one H substituting for O in amorphous In-Ga-Zn oxide (In:Ga:Zn = 1:4:1), avg. over sites; HISS (remark: a learned potential made the glass; not checked against measurements; some of its traps are shallow in r2SCAN, and may ionise in a larger cell); (+/-) level's depth below the conduction band minimum -0.22 eV; E<sub>C</sub> − ε(+1/-1) after any downhill hop in each charge state -0.29 eV
zinc-blende GaAs in F-43m, O on As's site, charge 0, spin 1/2, about C3v symmetry; PBEsol on HSE06 geometries (remark: this charge is never the stable one); total spin-up minus spin-down population of the As atoms 0.35 electrons; total spin-up minus spin-down population of the Ga atoms 0.56 electrons; total spin-up minus spin-down population of the O atoms 0.08 electrons
substrate-free film of 10 cation layers cut parallel to (0001) from a wurtzite-type AlN crystal (P63mc), OH⁻/H⁺ adsorbed on the positive/negative polar surface, 3 of each per 2×2 supercell of area 33 Å²; r2SCAN+rVV10 (remark: not checked against measurements); ⟨d<sub>M</sub>–O⟩ for μ_3-O at the positive polar surface 1.90 Å; mean Bader charge of 3-coordinate oxygen at the positively polarised face -1.69 e
the aqueous cleavage of the Si-Si bond of SiH(GeH3)2-SiH3 (a cluster model of SiGe) by HF, 3 further explicit waters, etchant at 1 mol/L, direct path with no adduct; LC-ωPBE-D3(BJ)/SMD//B3LYP-D4 (remark: this method missed its lab check); activation free energy at 25 °C (largest rise from the reactants or any earlier minimum) 132.6 kJ mol⁻¹; log10 of the pseudo-first-order Eyring rate constant per bond in s⁻¹ at 25 °C and 1 mol/L etchant -10.4
gas-phase dissociation Cu(dmap)2⁻ (rearranged) → Cu(dmap)⁻ + dmap, dmap: 1-dimethylamino-2-propoxo; ωB97M-V//ωB97X-D3(BJ) (remark: not checked against measurements); E<sub>diss</sub> at 0 K 4.26 eV
non-crystalline In–Ga–Zn oxide with [In]:[Ga]:[Zn] = 3:1:2, In atom (bonded to 6 O; 3.01 Å from the defect) at interstitial H (charge -1; as H on metal; nearest metals In at 1.8 Å, In at 2.0 Å, In at 2.8 Å, In at 3.0 Å and In at 3.4 Å); DFT-r2SCAN (remark: not checked against measurements; a learned potential made the glass; usually not the lowest form at this charge; includes a lasting rearrangement of the glass; without the cell's charged background, about 0.2 eV higher per unit of positive charge; with the core hole its sign may differ); initial-state contribution to the In 1s binding energy shift from the average over In atoms in the defect-free film -0.35 eV; initial-state ΔBE(In 1s) vs. the same atom without the defect 0.05 eV
Si(100)-(2×1):H with one H on each dimer atom, etch step H2O2(g) → H2O (near the surface, with no covalent bond to it) + O (on its neighbour Si and the site's own Si), with the surface's Si-Si (the named bond) parted (the first reaction of H2O2 near the Si-Si back bond of (*Si)SiF3; once the site has reacted with 2 HF), 1.18 nm² supercell; r2SCAN+rVV10; ZPVE correction to the activation barrier from the adsorbed state -0.05 eV; ΔZPE of the transition state relative to the separated reactants -0.01 eV; ΔZPE_ads (before reaction) 0.05 eV; zero-point energy correction to the reaction energy, from separated reactants to product 0.04 eV
gas-phase reaction IrBr3 + H2 → IrHBr2 + HBr; CCSD(T)//PBE0-D3(BJ) (remark: not checked against measurements; a ground state's spin is unsure; the program warned about an electronic state); reaction enthalpy at 298 K -2.6 kJ mol⁻¹
monoclinic ZrO<sub>2</sub> in No. 14, point defect Mo<sub>Zr</sub>, total magnetization (μB): 0 for q = +2, 1 for q = +1; DD-r2SCAN (remark: such values missed their lab check); vertical emission energy for radiative electron capture at charge state +2 2.65 eV; vertical defect-to-conduction-band transition energy, initial charge +1 4.58 eV
cubic Y<sub>2</sub>O<sub>3</sub>, point defect Zn<sub>i</sub>; DD-RSH-CAM (remark: a lower state may be missing; the guest may have taken a host atom's site; a further charge may be stable; this method missed its lab check); lowest thermodynamically stable charge state -2 e
bare TiN(100), reaction [C2H5O]* + HfCl4 → Cl* + [C2H5O]HfCl3 at a full inhibitor layer of ethanol (bound by EtOH → C2H5O* + ½ H2; 6.7 per nm²), 1.78 nm² cell, gas at 10 Pa; transition-state theory on rev-vdW-DF2//r2SCAN+rVV10 (remark: not checked against measurements; from a constrained structure, not a true saddle; in the adsorbed product the ligand only bridges to the surface; the constraint may raise the top; with estimated vibrations); log10(net TOF / s⁻¹) at 150 °C, without competing reactions -20.0; log10(net TOF / s⁻¹) at 250 °C, without competing reactions -16.1; log10(net TOF / s⁻¹) at 350 °C, without competing reactions -13.5
CO adsorbed on Mo(110), with half a layer of O in threefold hollows (2×1), coverage 0.89 per nm², intact; r2SCAN+rVV10; d<sub>min</sub>(C_ads-Mo_surf) 2.01 Å; maximum change in C–O bond length upon adsorption 0.032 Å
OH-terminated α-cristobalite SiO<sub>2</sub>(101) bearing 4.9 single Si–OH groups per square nanometer, C atom (in C5H5Mg; bonded to H, 2 C and Mg; one of 5 alike) of the adsorbed product of the step O-H* + MgCp2 → O-Mg(C5H5)* + CpH, adsorbed at an areal density of 0.61/nm²; PBEsol ΔSCF on r2SCAN+rVV10 geometries (remark: not checked against measurements; the product may have lower forms); ΔBE(C 1s) vs. C bonded to H, 2 C and Mg in MgCp2(g) -0.40 eV
the gas-phase dissociative ionization e⁻ + Pd(allyl)F → Pd(allyl) + F⁺ + 2 e⁻; ωB97M-V//ωB97X-D3(BJ) (remark: not checked against measurements); thermodynamic threshold energy at 0 K 21.75 eV
InP:C (F-43m, N_C = 7.3×10²⁰ cm⁻³, 3.7% of In sites), periodic array of neutral dopants, at the undoped r2SCAN+rVV10 lattice, site symmetry 3m, no spin-orbit coupling; LAK on r2SCAN geometries (remark: not checked against measurements; another form is close in energy, and other methods may prefer it; one dopant per cell can't show mixed charge states); no. of free carriers per dopant (host conduction or valence band) 0.00
Si<sub>3</sub>N<sub>4</sub> (amorphous, 4.3 NH<sub>2</sub> + 4.3 NH per nm²), F atom (bonded to Si of the surface; the lower in binding energy of 2 such) of reacted F2 (split into 2 × F (on Si)), adsorbed at an areal density of 0.86/nm²; r2SCAN ΔSCF on r2SCAN+rVV10 geometries (remark: not checked against measurements; one small patch, and a learned potential made the glass; the surface is metastable, as it has a lower form; other products may be lower); F 1s binding energy shift relative to F bonded to F in gas-phase F<sub>2</sub> -7.12 eV; F 1s initial-state shift vs F bound to F in gaseous F<sub>2</sub> -4.77 eV; final-state part of ΔBE(F 1s) vs. F bonded to F in F<sub>2</sub>(g) -2.35 eV
amorphous HfO<sub>2</sub> film with Ru(0001) top and bottom electrodes, interface index 1; LAK (remark: one small model of the interface; the same calculation in HSE06 failed its lab check on electron barriers); Φ<sub>B</sub>,p at the metal/oxide interface 2.66 eV
non-crystalline In–Ga–Zn oxide with [In]:[Ga]:[Zn] = 3:2:1, Ga atom (bonded to 4 O; 3.38 Å from the defect) at interstitial H (charge +1; as a hydroxyl; nearest metals In at 2.5 Å, In at 2.7 Å, In at 2.7 Å, In at 2.9 Å and Ga at 2.9 Å); DFT-r2SCAN (remark: such values missed their lab check; a learned potential made the glass; the sign means little, as η is near 1); ⁷¹Ga quadrupolar coupling constant C_Q 11.7 MHz; asymmetry η<sub>Q</sub> of the quadrupole coupling tensor 0.95
Hf<sub>0.5</sub>Zr<sub>0.5</sub>O<sub>2</sub> with the monoclinic P21/c structure and 6.25% cationic substitution by Ti, -2% biaxial strain relative to the polar phase's (001) plane, lowest-energy orientation for this phase, one Hf<sub>15</sub>Zr<sub>15</sub>Ti<sub>2</sub>O<sub>64</sub> SQS cell; r2SCAN+rVV10 (remark: not checked against measurements); shortest pseudocubic lattice parameter 4.918 Å; intermediate edge length of the pseudocubic cell 5.138 Å; longest pseudocubic lattice constant 5.328 Å
Pb<sub>2</sub>ZrTiO<sub>6</sub> in No. 160, point defect Cu<sub>i</sub>; DFT-HSE06 (remark: a lower state may be missing; less sure for a partly filled d or f shell; the host's gap is unsure; this method missed its lab check); (3+/2+) level relative to the valence band maximum 0.55 eV; (3+/2+) level's depth below the conduction band minimum 3.38 eV; (2+/+) level relative to the valence band maximum 1.94 eV; (2+/+) level's depth below the conduction band minimum 1.99 eV
Re in No. 194, glide on (10-10) with slip vector 1/3[-12-10], ε<sub>xx</sub> = ε<sub>yy</sub> = −2%, with x and y in the plane; LDA on r2SCAN geometries (remark: not checked against measurements); unstable stacking energy, atoms relaxed only perpendicular to the fault plane 809 mJ/m²
Ti(CH3CH(CH3)O)2 adsorbed on Si/Ti-terminated Ti5Si3(0001); rev-vdW-DF2 (remark: this method missed its lab check; the program warned about an electronic state); formation energy relative to Ti(s), CH<sub>4</sub>(g), H<sub>2</sub>O(g) and H<sub>2</sub>(g) -0.42 eV
amorphous In-Ga-Zn oxide (In:Ga:Zn = 1:1:2), O vacancy (charge +1; the missing O was bonded to 1 Ga and 3 Zn; nearest metals Ga at 1.8 Å, Zn at 2.1 Å, Zn at 2.2 Å, Zn at 2.2 Å and In at 2.9 Å); LAK on r2SCAN geometries (remark: not checked against measurements; a learned potential made the glass; it may ionize in a larger cell; this form is never the stable one in HSE06); second-moment width √M<sub>2</sub> of the full In, Ga and H ESR hyperfine envelope 40.0 mT; standard deviation σ of the entire In, Ga and H hyperfine pattern in ESR after removing the nucleus with the largest contribution 11.3 mT; spin participation ratio (as a fraction of a cell of about 160 atoms) 0.074
SiCl<sub>4</sub> adsorbed on the clean anatase TiO<sub>2</sub>(001) surface, 0.78 intact molecules per nm²; HSE06-D3//r2SCAN+rVV10 (remark: not checked against measurements; the real surface's reconstruction is left out; at best metastable, as a reacted form is lower in r2SCAN+rVV10); adsorption energy, defined as E(adsorbate/surface) − E(surface) − E(free adsorbate) -2.25 eV
Al<sub>2</sub>O<sub>3</sub> in No. 167, corundum lattice, stretched along [0001] with full lateral and shear relaxation; DFT-r2SCAN (remark: past the first instability in r2SCAN); minimum phonon frequency over q-points commensurate with a small supercell at a tensile strain of 15% (excluding acoustic modes at Γ, imaginary given as negative) 3.75 THz; minimum phonon frequency over q-points commensurate with a small supercell at a tensile strain of 17.5% (excluding acoustic modes at Γ, imaginary given as negative) -1.92 THz
Ca3Ir4Ge4 in I-43m, r2SCAN structure; r2SCAN + spin-orbit coupling + Boltzmann transport with a constant mean free path (remark: not checked against measurements); three-axis average of the transverse orbital MR at a field-mean free path product of 100 T nm 3.4 %; three-axis average of the transverse orbital MR at a field-mean free path product of 1000 T nm 70 %; longitudinal orbital MR ratio [ρ(B) − ρ(0)]/ρ(0) at Bℓ = 100 T nm, three-axis mean 1.8 %; longitudinal orbital MR ratio [ρ(B) − ρ(0)]/ρ(0) at Bℓ = 1000 T nm, three-axis mean 27 %
c-BP, point defect Sb<sub>B</sub>, defect charge +1, spin magnetic moment 1 μ<sub>B</sub>; DFT-PBEsol (remark: from a small supercell, whose images affect the defect strongly); Sb self-force constant along the softest principal axis 20.7 eV/Å²; intermediate principal value of the onsite force-constant tensor Φ<sub>ii</sub> of the antimony atom 20.7 eV/Å²; on-site force constant of Sb along the stiffest direction 20.9 eV/Å²
a-HfO<sub>2</sub>, reaction Hf-O + HBr → Hf-Br + H-O of one molecule with one Hf-O bond, average of 3 typical bonds; r2SCAN on r2SCAN+rVV10 geometries (remark: the same calculation in r2SCAN+rVV10 missed its lab check on reaction energies; a learned potential made the glass; the search is unsure in glasses with a metal; many such bonds gave no path; at some sites it includes a lasting rearrangement of the glass); ΔE<sub>rxn</sub> (vs. free molecule + empty glass, negative = favourable) 2.67 eV
gas-phase reaction W(O)H4 → W(O)H3 + H; a collision-limit estimate on ωB97M(2)//PBE0-D3(BJ) (remark: not checked against measurements); log10 k<sub>∞</sub> (s⁻¹), upper bound, 200 °C -13.0; log10 k<sub>∞</sub> (s⁻¹), upper bound, 300 °C -7.7; log10 k<sub>∞</sub> (s⁻¹), upper bound, 400 °C -4.0
C6* (ring) → C6* (chain) on Ir(211), chain-C6: a chain of bare carbon atoms, ring-C6: a ring of bare carbon atoms; harmonic transition-state theory on rev-vdW-DF2 (remark: this method missed its lab check on barriers); log10 of the forward rate constant in s⁻¹ at 200 °C 4.7; log10 of the forward rate constant in s⁻¹ at 300 °C 6.2; log10 of the forward rate constant in s⁻¹ at 400 °C 7.2; common logarithm of the rate constant of the back reaction in s⁻¹ at 300 °C -6.1
Ge wet-etch step modeled by Ge-Ge cleavage of the Ge(GeH<sub>3</sub>)(OH)<sub>2</sub>-GeH<sub>3</sub> cluster with F⁻(aq), 1 M etchant, +3 explicit H2O, direct reaction, no adduct formed; ωB97M-V/C-PCM//B3LYP-D4 (remark: this method missed its lab check; ωB97M-V's barriers for Ge and SiGe are far above those from measured etch rates); activation free energy at 25 °C (largest rise from the reactants or any earlier minimum) 99.1 kJ mol⁻¹; log10 of the pseudo-first-order Eyring rate constant per bond in s⁻¹ at 25 °C and 1 mol/L etchant -4.6
amorphous In<sub>2</sub>O<sub>3</sub>, O atom (of a hydroxyl; neighbours In at 2.10 Å (which has 4 O), In at 2.13 Å (5 O); H at 0.983 Å; 0.98 Å from the defect) at interstitial H (charge +1; as a hydroxyl; nearest metals In at 2.7 Å, In at 2.8 Å, In at 3.1 Å, In at 3.2 Å and In at 3.2 Å), broadened by 1 eV, energy scale aligned to the experimental peak of ZnO; LAK with a full core hole on r2SCAN geometries (remark: such values missed their lab check; a learned potential made the glass; includes a lasting rearrangement of the glass); O K-edge absorption onset at a cross section of 0.25 Mb 533.04 eV; spectral centroid E<sub>c</sub> of the oxygen K-edge absorption in the range 528 to 548 eV 539.17 eV; oxygen K-edge absorption peak energy (1st of 3 peaks) 534.4 eV; O K-edge absorption peak energy (2nd of 3 peaks) 537.6 eV; oxygen K-edge NEXAFS peak position (3rd peak out of 3) 541.4 eV